1. VRu$_{2}$Si [P4/mmm]: PET-OMAD-S (machine-learned potential) volume 12.6 Å³/atom